Computed values

r2SCAN+rVV10 with HSE06 band edges predicts that Ag(111) in contact with HfO₂(101) (tetragonal zirconia type) has a barrier height Φ_Bn of 2.13 eV. r2SCAN+rVV10 with HSE06 band edges predicts that the WSi₂(110)–single-layer MoSSe (Se side down) interface (remark: this method failed a lab check: a barrier's change between two contacts, against spectra) has a barrier height Φ_Bn of 0.699 eV and a barrier height Φ_Bp of 1.249 eV. r2SCAN with HSE06 band edges predicts that a Zr contact on F-terminated diamond(001) (remark: this method failed its lab check) has a barrier height Φ_Bn of 0.54 eV and a barrier height Φ_Bp of 4.75 eV. r2SCAN+rVV10 with HSE06 band edges gives Sb(0001) in contact with rock salt-type ScN(001) a barrier height Φ_Bn of 0.48 eV.